DFT results

Calculations on the (110) surface of RhPt4Al5 [P4/m] (19.1 Å film) with DFT (r2SCAN) yield a work function of 4.46 eV.